DFT results

At the B3LYP-D4/C-PCM level, the second intermediate in the aqueous cleavage of the Si-O bond of Si(OH)3-OC2H5 (a cluster model of deposited SiO2) by water (3 further explicit waters, in pure water, associative path; at this point: adduct) shows a distance between the central Si and the leaving O of 1.771 Å.